Simulation summary

Calculations on tetragonal TiNbCN (space group P4/mmm) with DFT (PBEsol) (remark: doubtful: it includes the strain energy of another functional's geometry) yield a formation enthalpy of -1.2 eV per atom.
Calculations on trigonal ZrAsBr (space group P3m1) with PBE+D3(BJ) yield a formation enthalpy of -1.0 eV per atom.
With r2SCAN meta-GGA, we obtain for HfTa3Se3O5 (space group Pmm2) (remark: doubtful: it includes the strain energy of another functional's geometry) a formation enthalpy of -2.1 eV per atom.
With r2SCAN meta-GGA, we obtain for cubic ordered HfNiSi$_{0.75}$Ge$_{0.25}$ (space group P$\bar{4}$3m) (remark: doubtful: it includes the strain energy of another functional's geometry) a formation enthalpy of -0.8 eV per atom.
With DFT-LDA, we obtain for an ultrathin sheet of rhombohedral BiSbS$_3$ (space group R3m) (layer number N = 1) (remark: doubtful: it includes the strain energy of another functional's geometry) a formation enthalpy of -0.3 eV per atom.
Calculations on cubic YSc$_6$AlN$_8$ (space group Fm$\bar{3}$m) with DFT (PBEsol) (remark: doubtful: it includes the strain energy of another functional's geometry) yield a formation enthalpy of -2.2 eV per atom.
With PBE+D3(BJ), we obtain for monoclinic ordered SnS$_{0.6}$Se$_{1.4}$ (space group Cm) a formation enthalpy of -0.4 eV per atom.
With AM05, we obtain for monoclinic Nb$_4$Ta$_2$C$_3$ (space group C2/m) (remark: doubtful: it includes the strain energy of another functional's geometry) a formation enthalpy of -0.6 eV per atom.